DFT results

formula; space group; case; theory; workfunction [eV]
Hf2MoPd; P4/mmm; (110) surface, 9.3 Å film; HISS; 4.13